Simulation summary

When the aqueous cleavage of the Si-O bond of Si(OH)2F-OSiH3 (a cluster model of SiO2) by HF2⁻ (1 further explicit water, etchant at 1 mol/L, associative path) is calculated with r2SCAN-D4/SMD//B3LYP-D4 (remark: this method missed its lab check; with so few waters the separated reactants lie too high, so the etchant seems too reactive), the ΔG(separated reactants → reactant complex) at 25 °C is -4.1 kJ mol⁻¹, the relative Gibbs energy of TS1 (Si-F formation, 25 °C, separated reactants taken as zero) is 15.2 kJ mol⁻¹, the Gibbs free energy change for forming the intermediate adduct from the separated reactants at 25 °C is 2.2 kJ mol⁻¹, the ΔG‡ of the second TS (Si–O scission with H transfer, 25 °C) measured from the separated reactants is 25.5 kJ mol⁻¹ and the ΔG_PC relative to isolated reactants (T = 25 °C) is -18.4 kJ mol⁻¹.
When the aqueous cleavage of the Al-O bond of AlF2(H2O)-OAl(OH)2(H2O) (a cluster model of Al2O3) by OH⁻ (3 further explicit waters, etchant at 1 mol/L, hydrolysis) is calculated with ωB97M-V/C-PCM//B3LYP-D4 (remark: this method missed its lab check; includes the metal's uptake of water; the metal may hold too few waters; forms with a further bridge, which can be much lower, were left out), the ΔG(separated reactants → reactant complex) at 25 °C is -85.4 kJ mol⁻¹.
When OH⁻-induced splitting of Sn(OH)-OSnOH (SnO model cluster) at its Sn–O bond under aqueous conditions (3 additional explicit water molecules, 1 M etchant, hydrolysis) is calculated with ωB97M-V/C-PCM//B3LYP-D4 (remark: this method missed its lab check; includes the metal's uptake of water; the metal may hold too few waters; forms with a further bridge, which can be much lower, were left out), the ΔG(separated reactants → reactant complex) at 25 °C is -127.3 kJ mol⁻¹ and the ΔG_PC relative to isolated reactants (T = 25 °C) is -107.4 kJ mol⁻¹.
We ran r2SCAN-D4/SMD//B3LYP-D4 on Si–N bond cleavage by aqueous OH⁻ in the silicon nitride cluster model Si(NH₂)₂F-NHSiH₃ (6 additional explicit H₂O, etchant at 1 mol L⁻¹, associative reaction path) (remark: this method missed its lab check) and found that its ΔG(separated reactants → reactant complex) at 25 °C is 22.3 kJ mol⁻¹, its ΔG_TS1 referenced to the separate reactants (Si–O bond making and H transfer, T = 25 °C) is 40.9 kJ mol⁻¹, its free energy of intermediate 1 (adduct) at 25 °C with respect to the separated reactants is -17.6 kJ mol⁻¹, its Gibbs free energy of the second transition state (H transfer) relative to the separated reactants at 25 °C is 9.6 kJ mol⁻¹, its G_rel of intermediate 2 (adduct, 25 °C, reference: reactants at infinite separation) is 11.0 kJ mol⁻¹ and its ΔG_PC relative to isolated reactants (T = 25 °C) is -55.9 kJ mol⁻¹.
We ran LC-ωPBE-D3(BJ)/SMD//B3LYP-D4 on the aqueous cleavage of the Ge-O bond of GeH(SiH3)2-OH (a cluster model of SiGe) by HF2⁻ (3 further explicit waters, etchant at 1 mol/L, associative path) (remark: this method missed its lab check) and found that its ΔG(separated reactants → reactant complex) at 25 °C is 23.3 kJ mol⁻¹, its free energy of intermediate 1 (adduct) at 25 °C with respect to the separated reactants is 36.8 kJ mol⁻¹, its free energy at 25 °C of the second activated complex (2 hydrogen transfers) relative to the sum of the individual reactant free energies is 45.2 kJ mol⁻¹, its G_rel of intermediate 2 (adduct, 25 °C, reference: reactants at infinite separation) is 24.8 kJ mol⁻¹ and its ΔG_PC relative to isolated reactants (T = 25 °C) is 13.0 kJ mol⁻¹.
We ran ωB97M-V/SMD//B3LYP-D4 on the aqueous oxidation of the Ge-Ge bond of Ge(OH)3-GeH3 (a cluster model of germanium) by H2O2 with HCl (3 further explicit waters, etchant at 1 mol/L, its parts already together, multistep oxidation) (remark: this method missed its lab check) and found that its ΔG(separated reactants → reactant complex) at 25 °C is 15.3 kJ mol⁻¹, its G_rel of the first TS (Ge-Cl forming, Ge-Ge breaking) at 25 °C, referenced to the free reactants is 49.9 kJ mol⁻¹, its intermediate-state free energy ΔG measured from the separate reactants at 25 °C (bond ruptured, nothing bound in its place) is 29.2 kJ mol⁻¹, its Gibbs energy of the second transition state relative to the separated reactants (2 Ge-O bonds form, Ge-Cl breaks and O-O breaks, 25 °C) is 110.4 kJ/mol and its ΔG_PC relative to isolated reactants (T = 25 °C) is -359.8 kJ mol⁻¹.
When the breaking of the silicon–silicon bond in SiH₃-SiH₃ (a molecular model of silicon) by the OH⁻ ion in water (4 additional explicit H₂O, etchant at 1 mol L⁻¹, associative reaction path) is calculated with LC-ωPBE-D3(BJ)/SMD//B3LYP-D4 (remark: this method missed its lab check), the ΔG(separated reactants → reactant complex) at 25 °C is 29.5 kJ mol⁻¹, the relative Gibbs energy of TS1 (Si-O formation, 25 °C, separated reactants taken as zero) is 48.0 kJ mol⁻¹, the free energy of intermediate 1 (adduct) at 25 °C with respect to the separated reactants is 39.4 kJ mol⁻¹, the G_rel of the second TS (Si–Si bond rupture, 25 °C, zero at the isolated reactants) is 60.8 kJ mol⁻¹, the Gibbs free energy change at 25 °C from the separated reactants to the second intermediate, with the bond broken and a new group bonded to the central atom is 45.3 kJ mol⁻¹ and the G(TS3, H transfer) − G(isolated reactants) at 25 °C is 43.4 kJ mol⁻¹.
We ran LC-ωPBE-D3(BJ)/SMD//B3LYP-D4 on the oxidation of the Si-C bond in Si(OH)₂F-CH₃ (a low-k organosilicate cluster model) by peroxyacetic acid in aqueous solution (multistep oxidation in 1 M etchant with 3 extra explicit solvent waters) (remark: this method missed its lab check) and found that its ΔG(separated reactants → reactant complex) at 25 °C is 18.6 kJ mol⁻¹, its Gibbs free energy change for forming the intermediate adduct from the separated reactants at 25 °C is 63.8 kJ mol⁻¹, its Gibbs energy of the second transition state relative to the separated reactants (C-O forms, Si-C breaks and O-O breaks, 25 °C) is 175.4 kJ/mol and its ΔG_PC relative to isolated reactants (T = 25 °C) is -316.1 kJ mol⁻¹.
When Si–Si bond cleavage in the SiGe cluster model Si(OH)₃-Si(SiH₃)(GeH₃)₂ by HF₂⁻ in aqueous solution (3 additional explicit H₂O, etchant at 1 mol L⁻¹, associative reaction path) is calculated with r2SCAN-D4/SMD//B3LYP-D4 (remark: this method missed its lab check), the ΔG(separated reactants → reactant complex) at 25 °C is -2.3 kJ mol⁻¹, the relative Gibbs energy of TS1 (Si-F formation, 25 °C, separated reactants taken as zero) is 49.9 kJ mol⁻¹, the free energy of intermediate 1 (adduct) at 25 °C with respect to the separated reactants is 23.7 kJ mol⁻¹, the G_rel of the second TS (Si–Si bond rupture, 25 °C, zero at the isolated reactants) is 30.0 kJ mol⁻¹, the Gibbs free energy change at 25 °C from the separated reactants to the second intermediate, with the bond broken and a new group bonded to the central atom is -6.8 kJ mol⁻¹ and the G(TS3, H transfer) − G(isolated reactants) at 25 °C is -5.3 kJ mol⁻¹.
We ran PBE0-D3(BJ)/SMD//B3LYP-D4 on Sc–N bond breaking in ScCl₂(H₂O)-NHSc(OH)₂(H₂O) (ScN model cluster) by H₂O₂(aq) with its O–O bond retained (3 extra explicit H2O, [etchant] = 1 M, incoming ligand coordinates to the metal first) (remark: this method missed its lab check; includes the metal's uptake of water; the metal may hold too few waters; forms with a further bridge, which can be much lower, were left out) and found that its ΔG(separated reactants → reactant complex) at 25 °C is -71.7 kJ mol⁻¹, its relative Gibbs energy of TS1 (Sc-O formation, 25 °C, separated reactants taken as zero) is -51.9 kJ mol⁻¹, its relative free energy ΔG of IM1 at 25 °C (bond still intact, new ligand other than water at the metal centre, separated reactants taken as zero) is -78.0 kJ mol⁻¹, its ΔG(IM2) relative to isolated reactants (bond unbroken, new metal-bound group other than H₂O, T = 25 °C) is -82.9 kJ mol⁻¹ and its ΔG_PC relative to isolated reactants (T = 25 °C) is -155.7 kJ mol⁻¹.
When wet-chemical oxidation of the Ge-H bond in GeH₂(GeH₃)-H (cluster model for Ge) with an aqueous H₂SO₅ solution (one-step oxidation mechanism, with 3 additional explicit waters, etchant as a preformed complex at 1 M) is calculated with ωB97M-V/SMD//B3LYP-D4 (remark: this method missed its lab check), the ΔG(separated reactants → reactant complex) at 25 °C is 28.4 kJ mol⁻¹ and the ΔG_PC relative to isolated reactants (T = 25 °C) is -367.5 kJ mol⁻¹.
We ran ωB97M-V/SMD//B3LYP-D4 on the aqueous oxidation of the Si-P bond of SiH2(OH)-PH2 (a cluster model of phosphorus-doped silicon) by H2O2 with NH3 (stepwise oxidation mechanism, with 3 additional explicit waters, etchant as a preformed complex at 1 M) (remark: this method missed its lab check) and found that its ΔG(separated reactants → reactant complex) at 25 °C is 19.7 kJ mol⁻¹, its relative Gibbs energy of TS1 (Si-O formation, 25 °C, separated reactants taken as zero) is 52.2 kJ mol⁻¹, its Gibbs free energy change for forming the intermediate adduct from the separated reactants at 25 °C is 25.7 kJ mol⁻¹, its Gibbs free energy of TS2 (P–O bond formation, Si–P and O–O bond cleavage, H transfer) relative to the separated reactants at 25 °C is 55.0 kJ mol⁻¹ and its ΔG_PC relative to isolated reactants (T = 25 °C) is -370.0 kJ mol⁻¹.